First-principles data

Q: What does HSE06 ΔSCF on r2SCAN+rVV10 geometries give for a surface Hf atom (bonded to 6 O, and to O of the adsorbate; 1.5 Å below the adsorbate-free surface's top heavy atom) beside the adsorbed product of the step O-H* + Hf(MeCp)2Me(OMe) → O-Hf(MeCp)2(OMe)* + CH4 on monoclinic HfO2(-111) hydroxylated to 2.3 bridged and 2.3 terminal OH groups/nm² (at a coverage of 0.76/nm²) (remark: its lab check passed, but had no case like this; its calibration, in a metal, may not carry over; the product may have lower forms; less sure for a transition metal in a compound)?
A: The Hf 4f7/2 core-electron binding energy (CEBE) from the adsorbate-free substrate's vacuum level on a scale anchored to one measured line is 21.51 eV.

Task: estimate the r2SCAN ΔSCF on r2SCAN+rVV10 geometries result for a Hf atom (in C13H17HfO; bonded to O and 10 C, and to Si of the surface) of the adsorbed product of the step Si-H* + Hf(MeCp)2Me(OMe) → Si-Hf(MeCp)2(OMe)* + CH4 on Si(100)-(2×1), with one H on each dimer atom (coverage 0.85 per nm²) (remark: its lab check passed, but had no case like this; its calibration, in a metal, may not carry over; the product may have lower forms; less sure for a transition metal in a compound).
Answer: Hf 4f7/2 core-electron binding energy (CEBE) from the adsorbate-free substrate's vacuum level on a scale anchored to one measured line 20.49 eV

Q: What does HSE06 ΔSCF on r2SCAN+rVV10 geometries give for a Hf atom (bonded to 4 Cl, and to 2 F of the surface) of intact adsorbed HfCl4 on AlN(10-10), with one F on each top Al and one H on each top N (at a coverage of 1.08/nm²) (remark: its lab check passed, but had no case like this; its calibration, in a metal, may not carry over; less sure for a transition metal in a compound)?
A: The Hf 4f7/2 core-electron binding energy (CEBE) from the adsorbate-free substrate's vacuum level on a scale anchored to one measured line is 23.11 eV.

Task: estimate the r2SCAN ΔSCF on r2SCAN+rVV10 geometries result for a Hf atom (in Cl3HfOZn; bonded to O and 3 Cl) of the adsorbed product of the step Zn-O-H* + HfCl4 → Zn-O-HfCl3* + HCl (earlier: ZnMe2 binds at O-H and loses Me as CH4, then H2O replaces the grafted group's Me with OH, releasing CH4) on (101) face of alpha-cristobalite SiO2 carrying 4.9 hydroxyls per square nanometre as single silanols (at a coverage of 0.61/nm²) (remark: its lab check passed, but had no case like this; its calibration, in a metal, may not carry over; the product may have lower forms; less sure for a transition metal in a compound).
Answer: Hf 4f7/2 core-electron binding energy (CEBE) from the adsorbate-free substrate's vacuum level on a scale anchored to one measured line 22.80 eV

Q: What does PBEsol ΔSCF on r2SCAN+rVV10 geometries give for a Hf atom (bonded to 4 Cl, and to Al of the surface) of intact adsorbed HfCl4 on bare RuAl(110) (coverage 1.00 per nm²) (remark: its lab check passed, but had no case like this; its calibration, in a metal, may not carry over; at best metastable, as a reacted form is lower; less sure for a transition metal in a compound)?
A: The binding energy of the Hf 4f7/2 photoemission line (zero at the Fermi level, calibrated using one measured line) is 15.40 eV.

Task: estimate the r2SCAN ΔSCF on r2SCAN+rVV10 geometries result for a Hf atom (in C8H23HfN4; bonded to 4 N) of reacted Hf(NMe2)4 (split into C8H23HfN4 (on W) and H (on W)) on bare W(110) (coverage 0.88 per nm²) (remark: its lab check passed, but had no case like this; its calibration, in a metal, may not carry over; other products may be lower; less sure for a transition metal in a compound).
Answer: binding energy of the Hf 4f7/2 photoemission line (zero at the Fermi level, calibrated using one measured line) 15.16 eV

Q: What does r2SCAN ΔSCF on r2SCAN+rVV10 geometries give for a Hf atom (bonded to 4 Cl, and to Co and 2 Si of the surface) of intact adsorbed HfCl4 on clean CoSi2(111) surface with Si–Co–Si trilayer termination (at a coverage of 0.91/nm²) (remark: its lab check passed, but had no case like this; its calibration, in a metal, may not carry over; at best metastable, as a reacted form is lower; less sure for a transition metal in a compound)?
A: The binding energy of the Hf 4f7/2 photoemission line (zero at the Fermi level, calibrated using one measured line) is 16.04 eV.

Task: estimate the r2SCAN ΔSCF on r2SCAN+rVV10 geometries result for a Hf atom (in Cl3Hf; bonded to 3 Cl, and to 2 N and Ga of the surface) of the adsorbed product of the step HfCl4 → HfCl3* + Cl* on bare GaN(10-10) (coverage 1.01 per nm²) (remark: its lab check passed, but had no case like this; its calibration, in a metal, may not carry over; the product may have lower forms; less sure, as electrons probably drifted into a level that the hole pulls down; less sure for a transition metal in a compound).
Answer: Hf 4f7/2 core-electron binding energy (CEBE) from the adsorbate-free substrate's vacuum level on a scale anchored to one measured line 22.09 eV

Task: estimate the HSE06 ΔSCF on r2SCAN+rVV10 geometries result for a Hf atom (bonded to 4 F, and to 3 O of the surface) of intact adsorbed HfF4 on amorphous Al2O3 bearing 7.2 OH groups per square nanometer (at a coverage of 0.90/nm²) (remark: its lab check passed, but had no case like this; one small patch, and a learned potential made the glass; the surface is metastable, as it has a lower form; its calibration, in a metal, may not carry over; a bond of the surface opens; less sure for a transition metal in a compound).
Answer: Hf 4f7/2 core-electron binding energy (CEBE) from the adsorbate-free substrate's vacuum level on a scale anchored to one measured line 22.13 eV

Task: estimate the r2SCAN ΔSCF on r2SCAN+rVV10 geometries result for a Hf atom (in C6H18HfN3; bonded to 3 N, and to 2 O of the surface) of the adsorbed product of the step O-H* + Hf(NMe2)4 → O-Hf(NMe2)3* + HNMe2 on In2O3(111) (bixbyite, hydroxylated, bridging OH: 3.4 nm⁻²) (at a coverage of 0.56/nm²) (remark: its lab check passed, but had no case like this; its calibration, in a metal, may not carry over; the product may have lower forms; less sure for a transition metal in a compound).
Answer: Hf 4f7/2 core-electron binding energy (CEBE) from the adsorbate-free substrate's vacuum level on a scale anchored to one measured line 19.63 eV

Q: What does PBEsol ΔSCF on r2SCAN+rVV10 geometries give for a Hf atom (in Cl3Hf; bonded to 3 Cl, and to 2 N of the surface) of the adsorbed product of the step N-H* + HfCl4 → N-HfCl3* + HCl on (10-10)-oriented β-Si3N4 with surface concentrations of 4.5 × 10¹⁴ NH2/cm² and 4.5 × 10¹⁴ NH/cm² (at a coverage of 0.76/nm²) (remark: its lab check passed, but had no case like this; its calibration, in a metal, may not carry over; the product may have lower forms; less sure, as electrons probably drifted into a level that the hole pulls down; less sure for a transition metal in a compound)?
A: The Hf 4f7/2 core-electron binding energy (CEBE) from the adsorbate-free substrate's vacuum level on a scale anchored to one measured line is 20.75 eV.

Task: estimate the r2SCAN ΔSCF on r2SCAN+rVV10 geometries result for a Hf atom (bonded to 2 H and 8 C, and to 3 Mo of the surface) of intact adsorbed HfCp2Me2 on pristine Mo(110) (at a coverage of 0.89/nm²) (remark: its lab check passed, but had no case like this; partly dissociated, with a bond stretched by over 18%; its calibration, in a metal, may not carry over; at best metastable, as a reacted form is lower; less sure for a transition metal in a compound).
Answer: binding energy of the Hf 4f7/2 photoemission line (zero at the Fermi level, calibrated using one measured line) 15.24 eV

Q: What does PBEsol ΔSCF on r2SCAN+rVV10 geometries give for a Hf atom (in C6H18HfN3; bonded to 3 N, and to 2 O of the surface) of the adsorbed product of the step Hf(NMe2)4 → Hf(NMe2)3* + NMe2* on unfunctionalized (0001) face of hexagonal La2O3 (at a coverage of 0.83/nm²) (remark: its lab check passed, but had no case like this; its calibration, in a metal, may not carry over; the product may have lower forms; a little less sure, as it converged slowly; less sure for a transition metal in a compound)?
A: The Hf 4f7/2 core-electron binding energy (CEBE) from the adsorbate-free substrate's vacuum level on a scale anchored to one measured line is 18.97 eV.

Q: What does r2SCAN ΔSCF on r2SCAN+rVV10 geometries give for a Hf atom (bonded to 4 Cl, and to 3 O of the surface) of intact adsorbed HfCl4 on hydroxylated MgO(111) surface with 13.1 bridging OH groups per nm² (at a coverage of 1.09/nm²) (remark: its lab check passed, but had no case like this; its calibration, in a metal, may not carry over; less sure for a transition metal in a compound)?
A: The Hf 4f7/2 core-electron binding energy (CEBE) from the adsorbate-free substrate's vacuum level on a scale anchored to one measured line is 19.86 eV.